{"compound": "ordered Ge₀.₂₅Si₀.₇₅", "space_group": "P-4m2, no. 115", "system": "Sn dopant on a Si site, an ordered alloy, on the 2g site with 2 Si + 2 Ge neighbours at a mean 2.38 Å, in the growth that favours it most, with chemical potentials relative to the elements of 0 eV for Sn and 0 eV for Si", "method": "r2SCAN with HSE06 band edges", "remark": "not checked against measurements", "defect formation energy ΔH_D,q (q = 0, E_F = E_V) [eV]": 0.50, "formation energy ΔE_f with the Fermi level at the center of the bandgap [eV]": 0.50}
{"compound": "h-boron nitride", "space_group": "P6₃/mmc, no. 194", "system": "P interstitial, in the growth that favours it most, with chemical potentials relative to the elements of 0 eV for P", "method": "r2SCAN+rVV10 with HSE06 band edges", "remark": "a lower state may be missing; an unsure finite-size correction; not checked against measurements", "defect formation energy ΔH_D,q (q = +3, E_F = E_V) [eV]": 2.71, "defect formation energy ΔH_D,q (q = +2, E_F = E_V) [eV]": 3.01, "defect formation energy ΔH_D,q (q = -3, E_F = E_V) [eV]": 19.50}
{"compound": "rhombohedral barium titanium oxide", "system": "Ar interstitial, with the pure elements as reservoirs", "method": "DFT-HSE06", "remark": "a lower state may be missing; not checked against measurements", "defect formation energy ΔH_D,q (q = +4, E_F = E_V) [eV]": 1.39}
{"compound": "indium(III) phosphide", "system": "H dopant on a P site, in the growth that favours it most, with chemical potentials relative to the elements of -0.71 eV for H and -0.71 eV for P", "method": "r2SCAN+rVV10 with HSE06 band edges", "remark": "not checked against measurements", "defect formation energy ΔH_D,q (q = +2, E_F = E_V) [eV]": 1.57, "defect formation energy ΔH_D,q (q = 0, E_F = E_V) [eV]": 2.73, "defect formation energy ΔH_D,q (q = -1, E_F = E_V) [eV]": 4.24, "defect formation energy ΔH_D,q (q = -2, E_F = E_V) [eV]": 5.78, "formation energy ΔE_f with the Fermi level at the center of the bandgap [eV]": 2.73}
{"compound": "ferroelectric LN", "system": "Ta interstitial, with the pure elements as reservoirs", "method": "DFT-HSE06", "remark": "a lower state may be missing; the guest may have taken a host atom's site; a hybrid suits this metal reservoir poorly; not checked against measurements", "defect formation energy ΔH_D,q (q = +4, E_F = E_V) [eV]": -15.23}
{"compound": "zinc-blende InSb", "space_group": "F-43m", "system": "Si on In's site, in the growth that favours it most, with chemical potentials relative to the elements of 0 eV for Si and -0.41 eV for In", "method": "r2SCAN+rVV10 with HSE06 band edges + a hydrogenic model with r2SCAN's band mass", "remark": "an unsure finite-size correction; not checked against measurements", "defect formation energy ΔH_D,q (q = 0, E_F = E_V) [eV]": 0.78}
{"compound": "ordered Hf₀.₅Zr₀.₅O₂", "space_group": "P2₁, no. 4", "system": "Cu dopant on a Hf site, an ordered alloy, in the growth that favours it most, with chemical potentials relative to the elements of -0.47 eV for Cu and -9.21 eV for Hf", "method": "r2SCAN with HSE06 band edges", "remark": "not checked against measurements", "defect formation energy ΔH_D,q (q = +3, E_F = E_V) [eV]": 1.03, "defect formation energy ΔH_D,q (q = +2, E_F = E_V) [eV]": 1.65, "defect formation energy ΔH_D,q (q = +1, E_F = E_V) [eV]": 2.23, "defect formation energy ΔH_D,q (q = 0, E_F = E_V) [eV]": 3.45, "defect formation energy ΔH_D,q (q = -1, E_F = E_V) [eV]": 4.41, "defect formation energy ΔH_D,q (q = -2, E_F = E_V) [eV]": 6.33}
{"compound": "2H-molybdenum(IV) sulfide", "system": "Ni interstitial, in the growth that favours it most, with chemical potentials relative to the elements of 0 eV for Ni", "method": "r2SCAN+rVV10 with HSE06 band edges", "remark": "a lower state may be missing; not checked against measurements", "defect formation energy ΔH_D,q (q = +1, E_F = E_V) [eV]": 0.16, "defect formation energy ΔH_D,q (q = 0, E_F = E_V) [eV]": 0.35, "formation energy ΔE_f with the Fermi level at the center of the bandgap [eV]": 0.35}
{"compound": "4H-carborundum", "space_group": "P6₃mc, no. 186", "system": "Ni dopant on a Si site, on the 2b site with 4 C neighbours at a mean 1.89 Å, in the growth that favours it most, with chemical potentials relative to the elements of -0.49 eV for Ni and -0.59 eV for Si", "method": "r2SCAN with HSE06 band edges", "remark": "not checked against measurements", "defect formation energy ΔH_D,q (q = +2, E_F = E_V) [eV]": 3.12, "defect formation energy ΔH_D,q (q = +1, E_F = E_V) [eV]": 3.47, "defect formation energy ΔH_D,q (q = 0, E_F = E_V) [eV]": 4.28, "defect formation energy ΔH_D,q (q = -1, E_F = E_V) [eV]": 5.55, "defect formation energy ΔH_D,q (q = -2, E_F = E_V) [eV]": 8.19, "formation energy ΔE_f with the Fermi level at the center of the bandgap [eV]": 3.98}
{"compound": "bixbyite yttrium(III) oxide", "system": "Ta interstitial, in the growth that favours it most, with chemical potentials relative to the elements of 0 eV for Ta", "method": "r2SCAN with HSE06 band edges", "remark": "a lower state may be missing; an unsure finite-size correction; not checked against measurements", "defect formation energy ΔH_D,q (q = +5, E_F = E_V) [eV]": -11.30, "defect formation energy ΔH_D,q (q = +4, E_F = E_V) [eV]": -8.53, "defect formation energy ΔH_D,q (q = +3, E_F = E_V) [eV]": -5.46, "formation energy ΔE_f with the Fermi level at the center of the bandgap [eV]": 2.77}
{"compound": "monoclinic zirconium oxide", "system": "Fe interstitial, in the growth that favours it most, with chemical potentials relative to the elements of 0 eV for Fe", "method": "r2SCAN with HSE06 band edges", "remark": "a lower state may be missing; not checked against measurements", "defect formation energy ΔH_D,q (q = +3, E_F = E_V) [eV]": -5.93, "defect formation energy ΔH_D,q (q = +2, E_F = E_V) [eV]": -3.76, "defect formation energy ΔH_D,q (q = +1, E_F = E_V) [eV]": -0.46, "defect formation energy ΔH_D,q (q = 0, E_F = E_V) [eV]": 3.63, "defect formation energy ΔH_D,q (q = -1, E_F = E_V) [eV]": 8.05, "defect formation energy ΔH_D,q (q = -2, E_F = E_V) [eV]": 13.22}
{"compound": "tellurantimony (antimony tritelluride)", "system": "Al interstitial, in the growth that favours it most, with chemical potentials relative to the elements of -0.99 eV for Al", "method": "r2SCAN+rVV10 with HSE06 band edges", "remark": "an unsure finite-size correction; a lower state may be missing; not checked against measurements", "defect formation energy ΔH_D,q (q = +3, E_F = E_V) [eV]": 0.93, "defect formation energy ΔH_D,q (q = +1, E_F = E_V) [eV]": 1.14, "formation energy ΔE_f with the Fermi level at the center of the bandgap [eV]": 1.36}
{"compound": "CuAu-ordered GaAlAs2", "space_group": "P-4m2", "system": "interstitial Ag, an ordered alloy, with the pure elements as reservoirs", "method": "DFT-HSE06", "remark": "a lower state may be missing; the guest may have taken a host atom's site; not checked against measurements", "defect formation energy ΔH_D,q (q = -1, E_F = E_V) [eV]": 4.16}
{"compound": "1T-hafnium disulphide", "space_group": "P-3m1, no. 164", "system": "C interstitial, in the growth that favours it most, with chemical potentials relative to the elements of 0 eV for C", "method": "r2SCAN+rVV10 with HSE06 band edges", "remark": "a lower state may be missing; not checked against measurements", "defect formation energy ΔH_D,q (q = -2, E_F = E_V) [eV]": 5.95, "formation energy ΔE_f with the Fermi level at the center of the bandgap [eV]": 3.91}
{"compound": "alpha-GeTe", "space_group": "R3m", "system": "Zr on Ge's site, with the pure elements as reservoirs", "method": "DFT-HSE06", "remark": "not converged with the cell's size; a hybrid suits this metal reservoir poorly; not checked against measurements", "defect formation energy ΔH_D,q (q = +1, E_F = E_V) [eV]": -1.29}
{"compound": "gallium(III) antimonide", "system": "C interstitial, in the growth that favours it most, with chemical potentials relative to the elements of 0 eV for C", "method": "r2SCAN+rVV10 with HSE06 band edges", "remark": "an unsure finite-size correction; a lower state may be missing; not converged with the cell's size; not checked against measurements", "defect formation energy ΔH_D,q (q = +1, E_F = E_V) [eV]": 4.37, "defect formation energy ΔH_D,q (q = 0, E_F = E_V) [eV]": 4.52, "defect formation energy ΔH_D,q (q = -1, E_F = E_V) [eV]": 5.17, "defect formation energy ΔH_D,q (q = -2, E_F = E_V) [eV]": 6.41, "formation energy ΔE_f with the Fermi level at the center of the bandgap [eV]": 4.52}
{"compound": "gallium(III) nitride", "system": "Sr dopant on a Ga site, in the growth that favours it most, with chemical potentials relative to the elements of -1.27 eV for Sr and -0.27 eV for Ga", "method": "r2SCAN with HSE06 band edges", "remark": "not converged with the cell's size; not checked against measurements", "defect formation energy ΔH_D,q (q = +1, E_F = E_V) [eV]": 3.95, "defect formation energy ΔH_D,q (q = -1, E_F = E_V) [eV]": 5.32, "formation energy ΔE_f with the Fermi level at the center of the bandgap [eV]": 3.72}
{"compound": "α-beryllia", "system": "Cl interstitial, in the growth that favours it most, with chemical potentials relative to the elements of -1.2 eV for Cl", "method": "r2SCAN with HSE06 band edges", "remark": "a lower state may be missing; the guest may have taken a host atom's site; not checked against measurements", "defect formation energy ΔH_D,q (q = +1, E_F = E_V) [eV]": 6.25, "defect formation energy ΔH_D,q (q = -1, E_F = E_V) [eV]": 15.94, "formation energy ΔE_f with the Fermi level at the center of the bandgap [eV]": 11.04}
{"compound": "rhombohedral aluminum trifluoride", "system": "Ta dopant on an Al site, in the growth that favours it most, with chemical potentials relative to the elements of -0.07 eV for Ta and -3.04 eV for Al", "method": "r2SCAN with HSE06 band edges", "remark": "an unsure finite-size correction; not checked against measurements", "defect formation energy ΔH_D,q (q = +2, E_F = E_V) [eV]": -9.28, "defect formation energy ΔH_D,q (q = -2, E_F = E_V) [eV]": 21.78}
{"compound": "zinc(II) oxide", "system": "Si interstitial, in the growth that favours it most, with chemical potentials relative to the elements of -2.73 eV for Si", "method": "r2SCAN with HSE06 band edges", "remark": "a lower state may be missing; an unsure finite-size correction; not checked against measurements", "defect formation energy ΔH_D,q (q = +4, E_F = E_V) [eV]": -4.00, "formation energy ΔE_f with the Fermi level at the center of the bandgap [eV]": 1.08}
{"compound": "alpha-quartz silicon dioxide", "space_group": "P3₂21, no. 154", "system": "C interstitial, in the growth that favours it most, with chemical potentials relative to the elements of 0 eV for C", "method": "r2SCAN with HSE06 band edges", "remark": "a lower state may be missing; an unsure finite-size correction; not checked against measurements", "defect formation energy ΔH_D,q (q = +4, E_F = E_V) [eV]": -1.41}
{"compound": "c-indium sesquioxide", "system": "H dopant on an O site, in the growth that favours it most, with chemical potentials relative to the elements of -0.71 eV for H and -3.07 eV for O", "method": "r2SCAN with HSE06 band edges + a hydrogenic model with r2SCAN's band mass", "remark": "not checked against measurements", "defect formation energy ΔH_D,q (q = 0, E_F = E_V) [eV]": 1.12}
{"compound": "α-aluminium oxide", "space_group": "R-3c, no. 167", "system": "Ru dopant on an Al site, in the growth that favours it most, with chemical potentials relative to the elements of 0 eV for Ru and -5.57 eV for Al", "method": "r2SCAN with HSE06 band edges", "remark": "an unsure finite-size correction; not checked against measurements", "defect formation energy ΔH_D,q (q = -4, E_F = E_V) [eV]": 29.82, "defect formation energy ΔH_D,q (q = -5, E_F = E_V) [eV]": 37.42}
{"compound": "alpha-SnO", "space_group": "P4/nmm", "system": "interstitial Na, in the growth that favours it most, with chemical potentials relative to the elements of -1.54 eV for Na", "method": "r2SCAN+rVV10 with HSE06 band edges", "remark": "an unsure finite-size correction; a lower state may be missing; not checked against measurements", "defect formation energy ΔH_D,q (q = +1, E_F = E_V) [eV]": 2.37, "formation energy ΔE_f with the Fermi level at the center of the bandgap [eV]": 2.50}
{"compound": "α-GeSe", "space_group": "Pnma", "system": "Sb on Ge's site, in the growth that favours it most, with chemical potentials relative to the elements of -0.05 eV for Sb and 0 eV for Ge", "method": "r2SCAN+rVV10 with HSE06 band edges", "remark": "not checked against measurements", "defect formation energy ΔH_D,q (q = +1, E_F = E_V) [eV]": -0.21, "defect formation energy ΔH_D,q (q = -1, E_F = E_V) [eV]": 1.99, "formation energy ΔE_f with the Fermi level at the center of the bandgap [eV]": 0.46}
{"compound": "ZnInGaO4", "space_group": "R3m", "system": "Y on Ga's site, in the growth that favours it most, with chemical potentials relative to the elements of -8.16 eV for Y and -3.76 eV for Ga", "method": "r2SCAN with HSE06 band edges", "remark": "not checked against measurements", "defect formation energy ΔH_D,q (q = 0, E_F = E_V) [eV]": 1.21, "formation energy ΔE_f with the Fermi level at the center of the bandgap [eV]": 1.21}
{"compound": "indium(III) nitride", "system": "Ta interstitial, with chemical potentials relative to the elements of -3.05 eV for Ta", "method": "r2SCAN with HSE06 band edges + a hydrogenic model with r2SCAN's band mass", "remark": "an unsure finite-size correction; a lower state may be missing; not checked against measurements", "defect formation energy ΔH_D,q (q = +4, E_F = E_V) [eV]": 0.63, "defect formation energy ΔH_D,q (q = +3, E_F = E_V) [eV]": 1.22, "defect formation energy ΔH_D,q (q = +2, E_F = E_V) [eV]": 1.85, "defect formation energy ΔH_D,q (q = +1, E_F = E_V) [eV]": 2.50, "defect formation energy ΔH_D,q (q = 0, E_F = E_V) [eV]": 3.18}
{"compound": "germanium", "system": "substitutional Br dopant, in the growth that favours it most, with chemical potentials relative to the elements of -1.08 eV for Br and 0 eV for Ge", "method": "r2SCAN with HSE06 band edges", "remark": "an unsure finite-size correction; not checked against measurements", "defect formation energy ΔH_D,q (q = +2, E_F = E_V) [eV]": 3.45, "defect formation energy ΔH_D,q (q = +1, E_F = E_V) [eV]": 3.49, "defect formation energy ΔH_D,q (q = 0, E_F = E_V) [eV]": 3.90, "formation energy ΔE_f with the Fermi level at the center of the bandgap [eV]": 3.87}
{"compound": "Al₇BN₈", "space_group": "Cm, no. 8", "system": "Zn dopant on an Al site, an ordered alloy, on the 4b site with 4 N neighbours at a mean 1.90 Å, in the growth that favours it most, with chemical potentials relative to the elements of 0 eV for Zn and -2.23 eV for Al", "method": "r2SCAN with HSE06 band edges", "remark": "the host itself is unstable; the chemical potentials are unsure; not checked against measurements", "defect formation energy ΔH_D,q (q = +3, E_F = E_V) [eV]": -0.18, "defect formation energy ΔH_D,q (q = +2, E_F = E_V) [eV]": -0.06, "defect formation energy ΔH_D,q (q = +1, E_F = E_V) [eV]": 1.23, "defect formation energy ΔH_D,q (q = -1, E_F = E_V) [eV]": 3.50, "defect formation energy ΔH_D,q (q = -2, E_F = E_V) [eV]": 9.01, "formation energy ΔE_f with the Fermi level at the center of the bandgap [eV]": 0.96}
{"compound": "YAl₃N₄", "space_group": "Cm, no. 8", "system": "Fe dopant on an Y site, an ordered alloy, in the growth that favours it most, with chemical potentials relative to the elements of 0 eV for Fe and -2.89 eV for Y", "method": "r2SCAN with HSE06 band edges", "remark": "the host itself is unstable; the chemical potentials are unsure; not checked against measurements", "defect formation energy ΔH_D,q (q = +2, E_F = E_V) [eV]": -2.61, "defect formation energy ΔH_D,q (q = +1, E_F = E_V) [eV]": -2.13, "defect formation energy ΔH_D,q (q = 0, E_F = E_V) [eV]": -1.01, "defect formation energy ΔH_D,q (q = -1, E_F = E_V) [eV]": 2.21, "defect formation energy ΔH_D,q (q = -2, E_F = E_V) [eV]": 6.71, "formation energy ΔE_f with the Fermi level at the center of the bandgap [eV]": -1.01}
{"compound": "ordered Sc₀.₁₂₅Al₀.₈₇₅N", "space_group": "Cm, no. 8", "system": "Mg dopant on an Al site, an ordered alloy, on the 2a site with 4 N neighbours at a mean 1.91 Å, in the growth that favours it most, with chemical potentials relative to the elements of -0.85 eV for Mg and -2.23 eV for Al", "method": "r2SCAN with HSE06 band edges", "remark": "the host itself is unstable; the chemical potentials are unsure; not checked against measurements", "defect formation energy ΔH_D,q (q = +1, E_F = E_V) [eV]": 2.18, "defect formation energy ΔH_D,q (q = -1, E_F = E_V) [eV]": 2.94, "formation energy ΔE_f with the Fermi level at the center of the bandgap [eV]": 0.27}
{"compound": "rutile germanium oxide", "space_group": "P4₂/mnm, no. 136", "system": "H dopant on an O site, in the growth that favours it most, with chemical potentials relative to the elements of -0.71 eV for H and -2.73 eV for O", "method": "r2SCAN with HSE06 band edges", "remark": "not checked against measurements", "defect formation energy ΔH_D,q (q = +1, E_F = E_V) [eV]": -0.53, "defect formation energy ΔH_D,q (q = -1, E_F = E_V) [eV]": 7.57, "formation energy ΔE_f with the Fermi level at the center of the bandgap [eV]": 1.35}